Calculated properties

Task: estimate the r2SCAN meta-GGA result for the (001) surface of Ca8Mg2Rh (C2/m) (20.1 Å film).
Answer: mean distance to the nearest neighbour 3.094 Å, distance between the film's outermost nuclei 18.95 Å and shortest distance between two atoms 2.735 Å

Task: estimate the DFT (PBEsol) result for a (100) film of TlInSe (about 11 Å thick (on the ordered crystal's own axes), with Ag for the outermost Tl).
Answer: mean distance to the nearest neighbour 2.781 Å, height between the outermost atoms 8.984 Å and distance from a replaced site to the nearest atom of the rest of the film 2.577 Å

Task: estimate the r2SCAN meta-GGA result for the (11-20) surface of V4AuCuC2 (P-6m2) (7.2 Å film).
Answer: mean distance to the nearest neighbour 2.101 Å, distance between the film's outermost nuclei 6.230 Å and shortest distance between two atoms 1.879 Å

Q: What does r2SCAN meta-GGA give for Ag1 Ca1 Ge2(010) (No. 11) (8.5 Å thick)?
A: The mean distance to the nearest neighbour is 2.669 Å, the distance between the film's outermost nuclei is 6.717 Å and the shortest distance between two atoms is 2.438 Å.

Q: What does r2SCAN meta-GGA give for Ca1 Sr2 Zn9(100) (No. 12) (13.5 Å thick)?
A: The mean distance to the nearest neighbour is 2.732 Å, the distance between the film's outermost nuclei is 12.45 Å and the shortest distance between two atoms is 2.473 Å.

Q: What does r2SCAN meta-GGA give for Sc4 Y1(110) (No. 87) (5.2 Å thick)?
A: The mean distance to the nearest neighbour is 3.035 Å, the distance between the film's outermost nuclei is 4.108 Å and the shortest distance between two atoms is 2.982 Å.

Q: What does DFT (PBEsol) give for the (100) surface of Ag7Cu2 (P-1) (9.6 Å film)?
A: The mean distance to the nearest neighbour is 2.658 Å, the distance between the film's outermost nuclei is 8.885 Å and the shortest distance between two atoms is 2.600 Å.

Task: estimate the DFT (PBEsol) result for Co1 In2(101) (No. 140) (8.4 Å thick).
Answer: mean distance to the nearest neighbour 2.565 Å, distance between the film's outermost nuclei 6.813 Å and shortest distance between two atoms 2.518 Å

Q: What does HSE06 hybrid DFT give for the (001) surface of LiBeN (P21/c) (9.4 Å film)?
A: The mean distance to the nearest neighbour is 1.697 Å, the distance between the film's outermost nuclei is 9.117 Å and the shortest distance between two atoms is 1.482 Å.

Task: estimate the r2SCAN meta-GGA result for Ga2 Hf2 W1(100) (No. 127) (10.3 Å thick).
Answer: mean distance to the nearest neighbour 2.635 Å, distance between the film's outermost nuclei 9.143 Å and shortest distance between two atoms 2.471 Å

Task: estimate the r2SCAN meta-GGA result for C1 O5 Ti4(100) (No. 12) (12.2 Å thick).
Answer: mean distance to the nearest neighbour 1.971 Å, distance between the film's outermost nuclei 10.11 Å and shortest distance between two atoms 1.902 Å

Q: What does r2SCAN meta-GGA give for the (100) surface of ZrPd2Zn2 (P4/mbm) (11.0 Å film)?
A: The mean distance to the nearest neighbour is 2.619 Å, the distance between the film's outermost nuclei is 9.626 Å and the shortest distance between two atoms is 2.524 Å.

Q: What does r2SCAN meta-GGA give for C5 Hf2 Zr3(100) (No. 12) (19.0 Å thick)?
A: The mean distance to the nearest neighbour is 2.257 Å, the distance between the film's outermost nuclei is 17.79 Å and the shortest distance between two atoms is 2.136 Å.

Task: estimate the r2SCAN meta-GGA result for Hf5 Nb1 Ru6(001) (No. 71) (6.8 Å thick).
Answer: mean distance to the nearest neighbour 2.707 Å, distance between the film's outermost nuclei 4.591 Å and shortest distance between two atoms 2.624 Å

Q: What does r2SCAN meta-GGA give for Cr1 Fe1 Si1(110) (No. 216) (9.4 Å thick)?
A: The mean distance to the nearest neighbour is 2.243 Å, the distance between the film's outermost nuclei is 7.487 Å and the shortest distance between two atoms is 2.191 Å.

Q: What does r2SCAN meta-GGA give for the (100) surface of RuIn3 (Pnma) (10.9 Å film)?
A: The mean distance to the nearest neighbour is 2.684 Å, the distance between the film's outermost nuclei is 9.875 Å and the shortest distance between two atoms is 2.622 Å.

Task: estimate the r2SCAN meta-GGA result for Ag3 Cu1(100) (No. 129) (5.7 Å thick).
Answer: mean distance to the nearest neighbour 2.675 Å, distance between the film's outermost nuclei 4.575 Å and shortest distance between two atoms 2.447 Å

Q: What does HSE06+D3 give for a sheet of Pb1 Te2 Zn1 (No. 160) (2 ML)?
A: The mean distance to the nearest neighbour is 2.776 Å, the height between the outermost atoms is 13.80 Å and the mean spacing of the layers is 8.641 Å.

Task: estimate the r2SCAN meta-GGA result for Al1 Au6 La2(11-20) (No. 164) (6.3 Å thick).
Answer: mean distance to the nearest neighbour 2.706 Å, distance between the film's outermost nuclei 5.984 Å and shortest distance between two atoms 2.500 Å

Task: estimate the r2SCAN meta-GGA result for the (11-20) surface of VMo2CrN4 (P3m1) (5.5 Å film).
Answer: mean distance to the nearest neighbour 1.963 Å, distance between the film's outermost nuclei 4.182 Å and shortest distance between two atoms 1.849 Å

Task: estimate the HSE06 hybrid DFT result for Ag1 S2 Sb1(100) (No. 62) (9.3 Å thick).
Answer: mean distance to the nearest neighbour 2.501 Å, distance between the film's outermost nuclei 7.682 Å and shortest distance between two atoms 2.399 Å

Q: What does r2SCAN meta-GGA give for Ge1 Hf4 Ni1(100) (No. 97) (12.9 Å thick)?
A: The mean distance to the nearest neighbour is 2.677 Å, the distance between the film's outermost nuclei is 11.35 Å and the shortest distance between two atoms is 2.577 Å.

Q: What does r2SCAN meta-GGA give for Mo2 Nb3 W3(100) (No. 71) (9.0 Å thick)?
A: The mean distance to the nearest neighbour is 2.688 Å, the distance between the film's outermost nuclei is 6.919 Å and the shortest distance between two atoms is 2.637 Å.

Q: What does r2SCAN meta-GGA give for Fe2 Mn1 Ni2 Pd1(110) (No. 123) (5.5 Å thick)?
A: The mean distance to the nearest neighbour is 2.459 Å, the distance between the film's outermost nuclei is 4.275 Å and the shortest distance between two atoms is 2.382 Å.

Task: estimate the r2SCAN meta-GGA result for the (100) surface of La2PtGa (P21/m) (5.7 Å film).
Answer: mean distance to the nearest neighbour 2.833 Å, distance between the film's outermost nuclei 3.965 Å and shortest distance between two atoms 2.701 Å

Q: What does r2SCAN meta-GGA give for the (010) surface of Ca2MnBiO6 (C2/m) (8.3 Å film) (remark: not the ground state)?
A: The mean distance to the nearest neighbour is 1.995 Å, the distance between the film's outermost nuclei is 7.753 Å and the shortest distance between two atoms is 1.702 Å.

Task: estimate the DFT (PBEsol) result for the (10-11) surface of Fe2Co3 (R-3m) (6.4 Å film) (remark: not the ground state).
Answer: mean distance to the nearest neighbour 2.387 Å, distance between the film's outermost nuclei 5.852 Å and shortest distance between two atoms 2.347 Å

Task: estimate the HSE06 hybrid DFT result for K1 P1 Zn1(11-20) (No. 194) (8.1 Å thick).
Answer: mean distance to the nearest neighbour 2.567 Å, distance between the film's outermost nuclei 6.915 Å and shortest distance between two atoms 2.199 Å

Task: estimate the r2SCAN meta-GGA result for Co1 Ga3 Ge2 La3(10-10) (No. 189) (6.2 Å thick).
Answer: mean distance to the nearest neighbour 2.665 Å, distance between the film's outermost nuclei 4.953 Å and shortest distance between two atoms 2.516 Å

Q: What does DFT (PBEsol) give for Al2 Ge1 Mn1(001) (No. 63) (15.7 Å thick)?
A: The mean distance to the nearest neighbour is 2.465 Å, the distance between the film's outermost nuclei is 14.29 Å and the shortest distance between two atoms is 2.387 Å.

Q: What does r2SCAN meta-GGA give for Hf4 Mo1 Pd1(110) (No. 123) (9.4 Å thick)?
A: The mean distance to the nearest neighbour is 2.769 Å, the distance between the film's outermost nuclei is 6.982 Å and the shortest distance between two atoms is 2.711 Å.

Task: estimate the r2SCAN meta-GGA result for the (11-20) surface of Sr3Ni3Ga4 (R3m) (15.4 Å film).
Answer: mean distance to the nearest neighbour 2.572 Å, distance between the film's outermost nuclei 14.52 Å and shortest distance between two atoms 2.287 Å